First-principles data

Formula & Space group & Method & Result & measured \\
\hline
CuI (copper(I) iodide) & Cmcm, orthorhombic & r2SCAN+rVV10 & density 5.55 g/cm^3; energy relative to competing phases 49 meV/atom; cohesive energy (E$_{coh}$) 2.94 eV per atom & CuI (F-43m): density = 5.63 g/cm³ (298 K), cohesive energy = 2.66 eV per atom (heats of formation) \\
β-magnesium silver antimonide & P4/nmm, tetragonal & r²SCAN & density 6.33 g/cm^3; energy relative to competing phases 46 meV/atom; cohesive energy (E$_{coh}$) 2.62 eV per atom; N(E$_{F}$) 0.10 per eV per atom & - \\
InZr$_{3}$N & Pm$\bar{3}$m, cubic & r²SCAN & density 7.29 g/cm^3; energy relative to competing phases 98 meV/atom; cohesive energy (E$_{coh}$) 5.81 eV per atom; N(E$_{F}$) 0.81 per eV per atom & - \\
InCN$_{2}$ & R$\bar{3}$m, rhombohedral & r²SCAN & density 4.48 g/cm^3; cohesive energy (E$_{coh}$) 4.72 eV per atom; N(E$_{F}$) 0.224 per eV per atom & - \\
ordered Mg$_{0.5}$Cd$_{0.5}$Pd & Fm$\bar{3}$m, cubic & r²SCAN & density 8.86 g/cm^3; energy relative to competing phases 14 meV/atom; cohesive energy (E$_{coh}$) 3.33 eV per atom; N(E$_{F}$) 0.38 per eV per atom & - \\
BaPbSn & P-3m1 & r2SCAN+rVV10 & density 7.08 g/cm^3; energy relative to competing phases 7 meV/atom & - \\
ferroelectric lithium tantalate & R3c, rhombohedral & r²SCAN & density 7.45 g/cm^3; cohesive energy (E$_{coh}$) 6.56 eV per atom & density = 7.46 g/cm³ (trigonal (3m), single crystal) \\
Sr$_{3}$Si$_{3}$H$_{2}$ & Cmcm, orthorhombic & GGA-PBEsol & density 3.47 g/cm^3; N(E$_{F}$) 0.34 per eV per atom & - \\